Simulation summary

| formula | space group | case | method | remark | result |
|---|---|---|---|---|---|
| Ge₄SeTe₃ | Pmc2₁ | - | LDA+SOC | - | hole mass (harmonic mean over directions) 0.167 m_e |
| CHfO₈Si₂ | P3 | - | DFT-r2SCAN | - | hole mass (harmonic mean over directions) 2.518 m_e |
| low cristobalite (O₂Si) | - | +1.5% [001]/[110] shear strain | DFT-r2SCAN | - | hole mass (harmonic mean over directions) 1.869 m_e; energy relative to the unstrained cell 0.810 meV/atom; shear stress 1.137 GPa |
| HgMg₄S₅ | I-4 | +3% [110] uniaxial strain | DFT-PBEsol | - | hole mass (harmonic mean over directions) 0.637 m_e; energy relative to the unstrained cell 2.515 meV/atom; uniaxial stress, positive in tension 1.218 GPa |
| NO₂SrTa | P4mm | - | WC | - | hole mass (harmonic mean over directions) 0.513 m_e |
| CO | Pnma | - | rev-vdW-DF2 | doubtful | hole mass (harmonic mean over directions) 4.989 m_e |
| rocksalt BaO | Fm-3m | +3% [001]/[110] shear strain | DFT-HSE06 | doubtful | hole mass (harmonic mean over directions) 0.963 m_e |
| pyrite N₂Pt | - | -1% (111) biaxial strain | N12 | - | hole mass (harmonic mean over directions) 0.271 m_e; energy relative to the unstrained cell 3.333 meV/atom; mean in-plane stress, positive in tension -5.524 GPa |
| SrAgTeBr | P4/nmm | - | PBEsol+D3(BJ) | - | hole mass (harmonic mean over directions) 0.741 m_e |
| AgB₂LiS₄ | I-4 | +3.38% [110]/[001] shear strain | DFT-PBEsol | doubtful | hole mass (harmonic mean over directions) 0.996 m_e |
| AlGaPbBr6 | R3 | - | r2SCAN+D3(BJ) | - | hole mass (harmonic mean over directions) 1.183 m_e |
| C₁₂H₁₀I₂ZnN₂O₄ | P-1 | - | vdW-DF3-opt1 | - | hole mass (harmonic mean over directions) 0.748 m_e |